{"formula": "BaAg2S2", "sg": "P-3m1, trigonal", "xc": "M06", "theoretical band gap [eV]": 2.6}
{"formula": "VTaP2", "sg": "P-3m1, trigonal", "xc": "DFT-HSE06", "density of states within about 0.2 eV of the Fermi level [states/eV per atom]": 0.326, "mean Fermi velocity [10⁵ m/s]": 3.218}